{"compound": "TiPtAuCu", "space_group": "I-4m2", "method": "SG4", "density of states within about 0.2 eV of the Fermi level [states/eV per atom]": 0.792, "mean Fermi velocity [10⁵ m/s]": 1.621, "Drude plasma energy (mean over directions) [eV]": 1.857, "Drude plasma energy (in the basal plane) [eV]": 2.065, "Drude plasma energy (along c) [eV]": 1.349, "resistivity times mean free path, ρλ (mean over directions) [10⁻¹⁶ Ω m²]": 36.58}
{"compound": "monoclinic Mg2Cd4TeSSe4", "space_group": "C2/m, No. 12", "method": "DFT-r2SCAN", "shortest distance from Se to its first shell of neighbours [Å]": 2.742, "longest distance from Se to its first shell of neighbours [Å]": 2.908}
{"compound": "trigonal Al3PSb2", "space_group": "P3m1, No. 156", "system": "on the lattice of Ga3PSb2", "method": "DFT-r2SCAN", "remark": "without LO-TO splitting", "top optical phonon [cm⁻¹]": 440}
{"compound": "tetragonal MgNi2B2", "space_group": "I4/mmm, No. 139", "method": "DFT-HSE06", "density of states within about 0.2 eV of the Fermi level [states/eV per atom]": 0.406}
{"compound": "cubic ordered Ba0.75Ca0.25", "space_group": "Fm-3m, No. 225", "method": "DFT-r2SCAN", "density of states within about 0.2 eV of the Fermi level [states/eV per atom]": 1.599, "Drude plasma energy (mean over directions) [eV]": 1.982, "resistivity times mean free path, ρλ (mean over directions) [10⁻¹⁶ Ω m²]": 30.69}
{"compound": "TaTiWMo", "space_group": "P4mm", "method": "DFT-PBEsol", "resistivity at 300 K [μΩ cm]": 14.2}
{"compound": "hexagonal ReRh3", "space_group": "P63/mmc, No. 194", "method": "DFT-r2SCAN", "resistivity at 300 K [μΩ cm]": 34.1}
{"compound": "monoclinic AuCu3O2", "space_group": "P2, No. 3", "method": "MACE-MPA-0 (machine-learned potential)", "shear modulus (Hill average) [GPa]": 5.15, "Young's modulus (Hill average) [GPa]": 15.17, "Poisson's ratio (Hill average)": 0.473, "longitudinal speed of sound in a polycrystal [km/s]": 3.508, "transverse speed of sound in a polycrystal [km/s]": 0.795, "elastic Debye temperature [K]": 111.5}
{"compound": "rhombohedral In3Ga2P4Sb", "space_group": "R3m, No. 160", "method": "PET-OMat-S (machine-learned potential)", "energy of formation [eV per atom]": -0.20}
{"compound": "NbS2IBr", "space_group": "P-1", "system": "on the lattice of NbSe2IBr", "method": "HSE06+D3(BJ)", "calculated band gap [eV]": 2.22}
{"compound": "orthorhombic Y3GaSe2", "space_group": "Immm, No. 71", "system": "-1% biaxial strain in the (001) plane", "method": "MS-B86bl", "calculated band gap [eV]": 0.00}
{"compound": "rhombohedral Ba2LaRuO6", "space_group": "R-3, No. 148", "system": "-1% uniaxial strain along [0001]", "method": "PBEsol+DMFT", "remark": "not the ground state", "largest lasting moment of a d shell in the paramagnet [μB]": 2.384, "largest instantaneous moment of a d shell [μB]": 2.697}
{"compound": "trigonal ordered In0.25Al0.75N", "space_group": "P3m1, No. 156", "method": "DFT (LDA)", "volume [Å³ per atom]": 11.4}
{"compound": "tetragonal ZrTiGe", "space_group": "I4/mmm, No. 139", "method": "SevenNet-l3i5 (machine-learned potential)", "lowest optical phonon at the zone centre (negative if imaginary) [cm⁻¹]": 97.56}
{"compound": "BeLiVO4", "space_group": "I-4", "method": "DFT-PBEsol", "static permittivity": 7.7}
{"compound": "rhombohedral Mg3ZnS3Te", "space_group": "R3m, No. 160", "system": "on the lattice of Cd3ZnS3Te", "method": "PET-MAD-S 1.6 (machine-learned potential)", "remark": "without LO-TO splitting", "top optical phonon [cm⁻¹]": 312}
{"compound": "triclinic Ag2InGaSSe3", "space_group": "P1, No. 1", "method": "r2SCAN+rVV10", "hole mass (harmonic mean over directions) [m_e]": 0.301, "energy of mixing from Ag2In2SSe3 and Ag2Ga2SSe3 in the C2 structure [meV/atom]": 0.591}
{"compound": "Hg4ZnS4Se", "space_group": "R3m", "method": "MACE-MPA-0 (machine-learned potential)", "energy of formation [eV per atom]": -0.26}
{"compound": "ZnAl2SiP4", "space_group": "I-42m", "method": "DFT-PBEsol", "volume [Å³ per atom]": 19.6}
{"compound": "orthorhombic Rb2Fe3IrAs4", "space_group": "C222, No. 21", "method": "DFT-PBEsol", "remark": "doubtful", "bulk modulus [GPa]": 51}
{"compound": "TaPt", "space_group": "P4/mmm", "method": "DFT-r2SCAN", "lattice constant a [Å]": 2.804, "lattice constant c [Å]": 4.102, "density [g/cm³]": 19.36, "mean distance to the nearest neighbour [Å]": 2.804, "mean distance from Ta to its 12 nearest neighbours [Å]": 2.836}
{"compound": "rhombohedral Na3Ag3Sb2", "space_group": "R-3m, No. 166", "system": "+1% uniaxial strain along [0001]", "method": "MACE-MPA-0 (machine-learned potential)", "volume [Å³ per atom]": 26.9}
{"compound": "orthorhombic Ti2TaW3", "space_group": "Cmmm, No. 65", "method": "PET-OMAD-S (machine-learned potential)", "lowest optical phonon at the zone centre (negative if imaginary) [cm⁻¹]": 78.74}
{"compound": "SrLi2GeS2Se2", "space_group": "C2", "system": "+2% biaxial strain in the (001) plane, other dimensions held", "method": "DFT-r2SCAN", "mean distance to the nearest neighbour [Å]": 2.450, "shortest distance from Sr to its first shell of neighbours [Å]": 3.186, "longest distance from Sr to its first shell of neighbours [Å]": 3.354}